First-principles data

HSE06 on r2SCAN geometries run on amorphous InGaZnO4 (cooled at 270 K/ps), O atom (neighbours Ga at 1.82 Å (which has 4 O), In at 2.10 Å (5 O), In at 2.25 Å (6 O); 2.72 Å from the defect) at interstitial H (charge -1; as H on metal; nearest metals In at 1.8 Å, In at 1.9 Å, In at 2.6 Å, Zn at 3.2 Å and In at 3.6 Å) (remark: such values missed their lab check; a learned potential made the glass; usually not the lowest form at this charge) finished: ¹⁷O quadrupolar coupling constant C_Q = 4.08 MHz, asymmetry parameter η of the electric field gradient tensor = 0.35